Simulation summary

According to r²SCAN with independent particles and HSE06's gap, where absorption reaches 1 per μm, wolframite-type ScTaO4 in P2/c has an E(α = 1 μm⁻¹) of 5.90 eV.

According to AMSET without the carriers' screening of phonons (r²SCAN's bands fitted to HSE06's, with spin-orbit coupling), Na2ZnSe2 in Ibam has a ratio of POP to total scattering rate for holes in the pristine crystal at T = 600 K of 98 %, a p-type power factor anisotropy at 600 K (AMSET, best-axis peak over worst-axis value at the same doping) of 1.3, a (S²σ)_max for hole doping along the highest-PF axis (AMSET, T = 600 K) of 3.5 μW/(cm K²), a p-type conductivity at p = 10¹⁹ cm⁻³ and 600 K (AMSET) of 3 S/cm and a μh (p = 10¹⁹ cm⁻³, 600 K, AMSET) of 2 cm²/Vs.

At the the bands' velocities (r²SCAN, with PBEsol's spin-orbit correction) level, Sc3HfN4 in Pm-3m (spin-orbit: if heavy) shows a plasma frequency (r2SCAN, with any SOC correction) of 5.06 eV.

According to HSE06, Hg4CdAs2I4 in P2_1 has a calculated E_gap of 1.63 eV.

According to HSE06, La2C2Se in C2/c has a density ρ of 5.83 g/cm3 and an energy above the convex hull of competing phases of -48 meV/atom.

According to r²SCAN+rVV10, the (123) facet of Be2GeSiP4 in I-4 (remark: may be polar) has a surface energy σ of 1.50 J m-2.

At the r2SCAN level, B20 RuGe in P213 shows a κ_lat along the a axis at 300 K from the phonon Boltzmann equation in r2SCAN of 8.95 W/(m·K), a b-axis lattice thermal conductivity at 300 K from the Boltzmann transport equation with r2SCAN of 8.95 W/(m·K), a lattice thermal conductivity κL in the c direction at 300 K from the phonon BTE with the r2SCAN functional of 8.95 W/(m·K), a r2SCAN BTE mean free path Λ50 at 50% thermal conductivity accumulation at 300 K of 33.7 nm, a r2SCAN-BTE orientationally averaged lattice thermal conductivity at 300 K in the isotopically pure limit of 9.33 W/(m·K) and a 4-phonon to total scattering rate ratio for heat-carrying modes (phonon BTE, r2SCAN, 300 K) of 4.4 %.

According to r2SCAN, Cu2GeTe2Se in Cc has a net magnetic moment μ of 0.00 μ_B/atom.